Mg2Pb3S4Se (Imm2) ((001) plane strained biaxially by +3%, remaining dimensions unchanged) was studied in PBEsol, where its me* equals 0.24 m0.
YSc2InN4 (R3m) ((0001) plane strained biaxially by -3.6%, remaining dimensions unchanged) was studied in LDA, where its me* equals 0.36 m0.
K5RbS6 (Amm2) was studied in r²SCAN, where its me* equals 0.53 m0.
TlYS2 (R-3m) (keeping the TlBiS2 lattice) was studied in GLLB-SC, where its me* equals 1.01 m0.
Within AM05, LaSiGeTaO8 (I-4m2) (remark: doubtful) is found to have a me* of 2.06 m0.
GeSi2 (C2/m) (+3% [100] uniaxial strain, lateral dimensions fixed) was studied in PBE, where its me* equals 0.19 m0.
HfSn2SiO8 (Pmmm) (-2% biaxial strain in the (001) plane) was studied in PBE, where its me* equals 0.31 m0.
Zr3Ge3N8 (R3) ((0001)-plane biaxial strain: -2%) was studied in PBEsol, where its me* equals 1.65 m0.
When unstrained SnO2 (P42/mnm) is measured, the electron mass is 0.3 m_e (density-of-states). Within PBE, rutile stannic oxide (P42/mnm) ((001)-plane biaxial strain: -2%) is found to have a me* of 0.17 m0.
Within r²SCAN, ordered Mg0.375Zn0.25Cd0.375S (Pm) is found to have a me* of 0.21 m0.
Within rev-vdW-DF2, ordered AlSe0.75S0.25 (P3m1) (keeping the Ga4Se3S lattice) is found to have a me* of 0.50 m0.
Within rev-vdW-DF2, B6N5As (R32) is found to have a me* of 0.75 m0.
ordered GaP0.8Sb0.1As0.1 (Pm) was studied in PBE+D3, where its me* equals 0.09 m0.
Within r2SCAN+D4, CuTe2Br (P21/c) (keeping the CuTe2I lattice) is found to have a me* of 0.64 m0.
AgSbTi2O6 (R3) (-2.25% biaxial strain in the (0001) plane) was studied in PBE, where its me* equals 1.23 m0.
ordered PbHf0.5Ti0.5O3 (Fm-3m) was studied in PBEsol (remark: doubtful), where its me* equals 0.77 m0.